homogeneous gas-phase protolytic reaction between WOCl3F and HCl producing WOCl4 and HF | ωB97M-V//ωB97X-D3(BJ) | Eckart tunneling correction factor for the highest transition state at 100 °C 1.1 | Eckart tunneling correction factor for the highest transition state at 200 °C 1.1 | Eckart tunneling correction factor for the highest transition state at 300 °C 1.1 | Eckart tunneling correction factor for the highest transition state at 400 °C 1
non-crystalline In-Ga oxide of metal composition In:Ga = 1:5, O atom (bonded to 1 In and 2 Ga at 1.87 to 2.10 Å), defect-free, quenched sample 5 | r2SCAN with semicore states (remark: such values missed their lab check; a learned potential made the glass) | ¹⁷O quadrupole coupling constant (C_Q) 5.07 MHz
inward diffusion of N at the Si-terminated NbSi2(10-12) surface, the most weakly bound atom of an adsorbed layer of 9.8 N atoms/nm² (10 per cell), with the others left on the surface, from its most stable site up to 2.15 Å deep to that 2.15 to 4.3 Å deep | r2SCAN+rVV10 on rescaled rev-vdW-DF2 geometries (remark: not checked against measurements; the layer reconstructs the surface, and other reconstructions may be lower) | overall activation energy (no ZPE) 2.01 eV
Mo2C (space group Pbcn), Sc migration by the vacancy mechanism, on Mo's site, paired with a vacancy of Mo, axes a < c < b | DFT (r2SCAN) (remark: not checked against measurements) | vacancy–solute binding energy, positive for attraction 0.14 eV
non-crystalline In-Zn oxide of metal composition In:Zn = 1:2, In atom (bonded to 5 O; 3.28 Å from the defect) at an O vacancy (charge +2; the missing O was bonded to 5 Zn; nearest metals Zn at 2.0 Å, Zn at 2.1 Å, Zn at 2.1 Å, Zn at 2.5 Å and Zn at 2.5 Å) | HSE06 on r2SCAN geometries (remark: such values missed their lab check, which had only other elements; a learned potential made the glass; includes a lasting rearrangement of the glass) | ¹¹⁵In C_Q -179 MHz
aqueous conversion of [La(C2H5O7P2)(H2O)5] (distorted dodecahedral, singlet, ligand bound by 3 phosphoryl O, protonated at alcohol O and phosphoryl O) to [La(C2H5O7P2)(H2O)6] (dodecahedral, singlet, ligand bound by 2 phosphoryl O, protonated at alcohol O and phosphoryl O), balanced by liquid water; ligand, in any protonation state: 1-hydroxyethane-1,1-diphosphonate | ωB97M-V/SMD//B3LYP-D4 with no outer waters (remark: not checked against measurements) | standard Gibbs energy change (ΔG°, 25 °C) 12.3 kJ mol⁻¹
hydroxylated m-HfO2(-111) with terminal and bridging OH coverages of 2.3 and 2.3 nm⁻², surface Hf atom (bonded to 5 O, and to C of the adsorbate; 1.8 Å below the adsorbate-free surface's top heavy atom) beside intact adsorbed CH2, coverage 0.76 per nm² | r2SCAN ΔSCF on r2SCAN+rVV10 geometries (remark: its lab check passed, but had no case like this; its calibration, in a metal, may not carry over; at best metastable, as a reacted form is lower; a bond of the surface opens; less sure for a transition metal in a compound) | Hf 4f7/2 core-level binding energy (CLBE, from the surface's pre-adsorption vacuum level, aligned to one measured peak) 21.06 eV
N vacancy near the interface of pseudomorphic Al0.5Ga0.5N on GaN(0001), 4.1 Å into the Al0.5Ga0.5N from interface 2, the N face, (000-1), of GaN against Al0.5Ga0.5N, at a site bonded to 2 Al + 2 Ga | hybrid DFT (HSE06) (remark: one site in one model; this method missed its lab check) | vertical trap level above E_V of GaN, charge state +1 → 0 3.74 eV | reorganization energy in the final charge state, q = +1 → 0 0.63 eV | vertical trap level above E_V of GaN, charge state 0 → +1 2.32 eV | reorganization energy in the final charge state, q = 0 → +1 0.79 eV | ΔQ (+1/0) 2.6 amu^½ Å
bare Rh(111), ordered monolayer of the alcohol C8H18O (R-OH → RO* + ½ H2, R = octyl), 4.02 molecules per nm², 1 per cell | rev-vdW-DF2 (remark: not checked against measurements) | reaction energy per molecule relative to the uncoated surface and gas-phase molecules (negative = favorable) -0.95 eV | energy change per unit area on reaction of the gas with the uncoated surface (negative if energy is released) -3.8 eV/nm² | Φ_bare 5.46 eV
water attack on the Si-H bond of the SiH(GeH3)2-H cluster (model for SiGe), aided by NH3, in aqueous solution, 3 further explicit waters, etchant at 1 mol/L, associative path | ωB97M-V/SMD//B3LYP-D4 (remark: this method missed its lab check; in ωB97M-V/SMD it lies below a neighboring minimum, so is no barrier from that side) | free energy of the third activated complex (H transfer) relative to the sum of the individual reactant free energies at 25 °C 98.4 kJ mol⁻¹
zircon (ZrSiO4), vacancy-vacancy pair (V_O–V_O), charge +1, spin 1/2, about C2v symmetry, nucleus: O with 1 Si at 1.65 Å and 2 Zr at 2.12 to 2.25 Å, 3.85 Å from the atom with the most spin, mean of 2 alike | DD-PBE0 on HSE06 geometries | a_iso(¹⁷O) -1.03 MHz | ¹⁷O anisotropic HFCC A_aniso (A∥ = A_iso + 2A_aniso) -1.42 MHz | Voronoi spin population of the atom 0.032 electrons
amorphous In-Ga-Zn-O (In:Ga:Zn = 10:1:1), O atom (bonded to 2 In and 1 Ga at 1.85 to 2.24 Å), defect-free, quenched sample 5 | LAK on r2SCAN geometries (remark: such values missed their lab check; a learned potential made the glass) | ¹⁷O quadrupole coupling constant (C_Q) -2.71 MHz